First-principles data

LDA run on perovskite-structured PbTiO3, (001) film at +2% biaxial strain, space group Amm2 (remark: not checked against measurements) finished: calculated E_gap = 1.83 eV